DFT results

r2SCAN run on V_O–2F complex near the interface of a-Al₂O₃ on a-InGaZn₄O₇, 0.4 Å deep in a-Al₂O₃, measured from interface 2 (remark: one site in one model; a nearby site is lower; a lower state of another sort isn't counted; includes a wider rearrangement of the stack; an unsure charge correction; a lower structure may be missing; not checked against measurements) finished: EB (bound if positive) relative to 2 separate interstitial F atoms at 3.7 Å in a-Al₂O₃, for EF = E_VBM(a-InGaZn₄O₇) = 3.34 eV, interstitial-F binding energy (positive if bound) relative to 2 separate F_i 3.7 Å into amorphous Al₂O₃, Fermi energy at the a-InGaZn₄O₇ gap center = 3.34 eV, binding energy relative to 2 separated F interstitials 3.7 Å deep in amorphous Al₂O₃ (positive for binding), with the Fermi level at the a-InGaZn₄O₇ CBM = 3.34 eV